Computed values

DFT-r2SCAN predicts that CeCl2F (C2/c) has a formation energy from the elements of -3.26 eV per atom.
r2SCAN+U+rVV10 gives rubidium tetrachloroferrate(III) (RbFeCl4) (Amm2) a formation energy from the elements of -1.43 eV per atom.
r2SCAN+rVV10 gives tripotassium nitride (K3N) (P4/mmm) a formation energy from the elements of 0.39 eV per atom.
r2SCAN+U gives manganese(IV) fluoride (MnF4) (I4/mmm) a formation energy from the elements of -2.33 eV per atom. In the lab, MnF4 (phase not stated) shows a formation enthalpy of -1108 kJ/mol (298 K).
DFT-r2SCAN predicts that lutetium copper zinc telluride (LuCuZn3Te5) (P3m1) has a formation energy from the elements of -0.72 eV per atom.
DFT-PBE predicts that Cs3MnS4 (P-421c) has a formation energy from the elements of -0.94 eV per atom.
DFT-r2SCAN gives NaLiF2 (Fd-3m) a formation energy from the elements of -3.02 eV per atom.
DFT-r2SCAN gives strontium holmium ruthenium oxide (Sr2HoRuO6) (P21/c) a formation energy from the elements of -2.76 eV per atom.